DFT results

AuAsP2Se7 [C2], sheet, 2 layers by LDA (remark: doubtful) -> ionisation energy 4.70 eV
LiNa2F3 [#164], (10-10) surface plane, 8.2 Å film by HSE06@PBE -> ionisation energy 8.66 eV
AlIn2As2Sb [#44], (100) surface plane, 6.4 Å film by LDA -> ionisation energy 5.04 eV
W3S4Se2 [Cm], sheet, 4 layers by HSE06+D3(BJ) (remark: doubtful) -> ionisation energy 4.06 eV
chalcopyrite ZnGeAs2, (110) surface plane, 6.1 Å film by optB86b-vdW -> ionisation energy 5.14 eV
In2SeS [#186], nanosheet, 3 layers by HSE06@PBE (remark: doubtful) -> ionisation energy 6.38 eV
Ag2S [#63], (100) surface plane, 4.7 Å film by LDA -> ionisation energy 5.86 eV
TiHfO4 [#109], (110) surface plane, 4.7 Å film by PBEsol+U -> ionisation energy 7.84 eV
zincblende BAs, (110) surface plane, 20.4 Å film by PBEsol+D3(BJ) -> ionisation energy 5.10 eV
BP [#187], nanosheet, 1 layer by rev-vdW-DF2 -> ionisation energy 5.24 eV
Pb2SSe [#31], (100) surface plane, 8.6 Å film by PBE -> ionisation energy 4.43 eV
GeTe, (11-20)-oriented film, about 8 Å thick, with Cd for the outermost Ge by LDA -> ionisation energy 5.14 eV
AlBN2, C substitutional on N (next to 2 B) in a sheet, 1 in 16 by HSE06 -> ionisation energy 6.12 eV
Sn3SSe5 [#157], nanosheet, 2 layers by r2SCAN+rVV10 (remark: doubtful) -> ionisation energy 6.47 eV
bromellite (BeO), (10-10) surface plane, 9.3 Å film by PBEsol -> ionisation energy 7.11 eV
CuNaSe [#129], (100) surface plane, 8.1 Å film by PBE+D4 -> ionisation energy 3.43 eV
ZnHgS2 [#156], (11-20) surface plane, 7.9 Å film by PBE -> ionisation energy 5.93 eV
In5P4As [#119], (100) surface plane, 6.4 Å film by PBE -> ionisation energy 5.10 eV
Ruddlesden-Popper Sr2TiO4 [I4/mmm], (001) surface, 6.3 Å film by WC -> ionisation energy 3.50 eV
Al2PAs [#160], (11-20) surface plane, 6.0 Å film by PBE -> ionisation energy 5.44 eV
Mg3Zn3SSe5 [Cm], (010) surface, 18.5 Å film by PBE -> ionisation energy 5.97 eV
chalcopyrite MgSiN2 [#122], (110) surface plane, 4.9 Å film by r2SCAN -> ionisation energy 5.22 eV
BiSbSe3, nanosheet by PBE+D3(BJ) -> ionisation energy 5.53 eV
Be2Na2O3 [#14], (001) surface plane, 9.8 Å film by r2SCAN+D3(BJ) -> ionisation energy 4.94 eV
Ta2O5 [Cmmm], (010) surface, 13.0 Å film by HSE06@PBE -> ionisation energy 6.82 eV
ZnCd3MgTe5 [#160], (11-20) surface plane, 4.5 Å film by PBEsol -> ionisation energy 5.50 eV
Li2O [Fm-3m], (111) surface, 13.4 Å film by HSE06@PBE -> ionisation energy 5.22 eV
Zn2CdMgS4 [#160], (11-20) surface plane, 7.8 Å film by PBEsol -> ionisation energy 6.12 eV
B2 CsCl, (110) surface plane, 17.3 Å film by PBEsol -> ionisation energy 5.45 eV [experiment: CsCl (Pm-3m): ionisation energy 7.71 eV (photoelectric threshold)]
monoclinic HfO2 [P21/c], (001) surface, 7.8 Å film by PBEsol -> ionisation energy 7.25 eV
ZB GaAs, (110) surface plane, 12.1 Å film by LAK -> ionisation energy 5.23 eV [experiment: ionisation energy 5.4 eV (single crystal, (110) face, cleaved surface, photoelectric yield spectra)]
Al5P2As3 [R3m], (11-20) surface, 4.0 Å film by rSCAN -> ionisation energy 6.11 eV